First-principles data

r²SCAN+rVV10 gives W₂Se₃S (P6̄m2, #187) an electron DOS effective mass of 0.95 m_0, an effective density of states for electrons at room temperature of 2.3e+19 per cm³, an energy separation to the next conduction band of 0.95 eV, a hole effective mass of 0.84 m_0, a hole DOS mass m_dh of 0.80 m_0 and a N_V (300 K) of 1.8e+19 per cm³.